DFT results

BaMnS2 in Cmcm was studied in PBEsol+DMFT at 600 K, where its share of the density of states projected onto magnetic ions at the poorer edge of that gap equals 0.0 %.
Within PBEsol+DMFT at 600 K, MnTi2O4 in P41 (double counting: following, kelvin: 600) is found to have a share of the density of states projected onto magnetic ions at the poorer edge of that gap of 0.0 %.
vanadium tetrachloride in P2/c (double counting: following, kelvin: 600) was studied in PBEsol+DMFT at 600 K, where its share of the density of states projected onto magnetic ions at the poorer edge of that gap equals 0.0 %.
Within PBEsol+DMFT at 600 K, Ra2FeRuO6 in P63mc is found to have a share of the density of states projected onto magnetic ions at the poorer edge of that gap of 34 %.
Within PBEsol+DMFT at 600 K, BaMnO2 in P4/mmm (double counting: following, kelvin: 600) is found to have a share of the density of states projected onto magnetic ions at the poorer edge of that gap of 0.0 %.
Sr2NiRhO6 in Fm-3m (double counting: following, kelvin: 600) was studied in PBEsol+DMFT at 600 K, where its share of the density of states projected onto magnetic ions at the poorer edge of that gap equals 15 %.
Li2FeTe2 in Ibam (double counting: following, kelvin: 600) was studied in PBEsol+DMFT at 600 K, where its share of the density of states projected onto magnetic ions at the poorer edge of that gap equals 68 %.
La2V2O3Se2 in I4/mmm (double counting: following, kelvin: 600) was studied in PBEsol+DMFT at 600 K, where its share of the density of states projected onto magnetic ions at the poorer edge of that gap equals 76 %.
lithium nickelate in Pmmn (double counting: following, kelvin: 600) was studied in PBEsol+DMFT at 600 K, where its share of the density of states projected onto magnetic ions at the poorer edge of that gap equals 0.0 %.
Ca2Fe3O7 in P-1 (double counting: following, kelvin: 600) was studied in PBEsol+DMFT at 600 K, where its share of the density of states projected onto magnetic ions at the poorer edge of that gap equals 26 %.
Within PBEsol+DMFT at 600 K, CrNbVO6 in Pna21 is found to have a share of the density of states projected onto magnetic ions at the poorer edge of that gap of 72 %.
KNiO2 in C2/m (double counting: following, kelvin: 600) was studied in PBEsol+DMFT at 600 K, where its share of the density of states projected onto magnetic ions at the poorer edge of that gap equals 52 %.
Ba4CoTaO8 in Cmmm was studied in PBEsol+DMFT at 600 K, where its share of the density of states projected onto magnetic ions at the poorer edge of that gap equals 12 %.
Ba2Mn3Sb2O2 in I4/mmm (double counting: following, kelvin: 600) was studied in PBEsol+DMFT at 600 K, where its share of the density of states projected onto magnetic ions at the poorer edge of that gap equals 19 %.
La2NiO4 in Cmce was studied in PBEsol+DMFT at 600 K, where its share of the density of states projected onto magnetic ions at the poorer edge of that gap equals 0.0 %.
Within PBEsol+DMFT at 600 K, trirutile V2WO6 (double counting: following, kelvin: 600) is found to have a share of the density of states projected onto magnetic ions at the poorer edge of that gap of 61 %.
Within PBEsol+DMFT at 600 K, Li9Fe5O14 in C2/m (double counting: following, kelvin: 600) is found to have a share of the density of states projected onto magnetic ions at the poorer edge of that gap of 0.0 %.
Within PBEsol+DMFT at 600 K, chromium dibromide in C2/m (double counting: following, kelvin: 600) is found to have a share of the density of states projected onto magnetic ions at the poorer edge of that gap of 66 %.
Within PBEsol+DMFT at 600 K, Tl3FeCl5 in I422 is found to have a share of the density of states projected onto magnetic ions at the poorer edge of that gap of 24 %.
La2NiTcO6 in P21/c (double counting: following, kelvin: 600) was studied in PBEsol+DMFT at 600 K, where its share of the density of states projected onto magnetic ions at the poorer edge of that gap equals 62 %.
La2CoTcO6 in P21/c (double counting: following, kelvin: 600) was studied in PBEsol+DMFT at 600 K, where its share of the density of states projected onto magnetic ions at the poorer edge of that gap equals 59 %.
Ca3Cu2O4Cl2 in I4/mmm (double counting: following, kelvin: 600) was studied in PBEsol+DMFT at 600 K, where its share of the density of states projected onto magnetic ions at the poorer edge of that gap equals 62 %.
Within PBEsol+DMFT at 600 K, Li2CoMnO4 in P2/m (double counting: following, kelvin: 600) is found to have a share of the density of states projected onto magnetic ions at the poorer edge of that gap of 5 %.
Within PBEsol+DMFT at 600 K, Cs2MnCl6 in Fm-3m (double counting: following, kelvin: 600) is found to have a share of the density of states projected onto magnetic ions at the poorer edge of that gap of 8 %.
CaCu2O3 in Cmmm (double counting: following, kelvin: 600) was studied in PBEsol+DMFT at 600 K, where its share of the density of states projected onto magnetic ions at the poorer edge of that gap equals 63 %.
Sr2FeO3Br in P4/nmm was studied in PBEsol+DMFT at 600 K, where its share of the density of states projected onto magnetic ions at the poorer edge of that gap equals 35 %.
Within PBEsol+DMFT at 600 K, CaNiMn2O5 in Pbcm (double counting: following, kelvin: 600) is found to have a share of the density of states projected onto magnetic ions at the poorer edge of that gap of 47 %.
Within PBEsol+DMFT at 600 K, Li4CoPtO6 in C2 (double counting: following, kelvin: 600) is found to have a share of the density of states projected onto magnetic ions at the poorer edge of that gap of 0.0 %.
NaMnP in P4/nmm (double counting: following, kelvin: 600) was studied in PBEsol+DMFT at 600 K, where its share of the density of states projected onto magnetic ions at the poorer edge of that gap equals 32 %.
ErCrTeO6 in P-31c was studied in PBEsol+DMFT at 600 K (remark: 4f levels left out), where its share of the density of states projected onto magnetic ions at the poorer edge of that gap equals 67 %.
Within PBEsol+DMFT at 600 K, Ba2MnTcO6 in Fm-3m (double counting: following, kelvin: 600) is found to have a share of the density of states projected onto magnetic ions at the poorer edge of that gap of 0.0 %.
MnRuO3 in R-3 (double counting: following, kelvin: 600) was studied in PBEsol+DMFT at 600 K, where its share of the density of states projected onto magnetic ions at the poorer edge of that gap equals 73 %.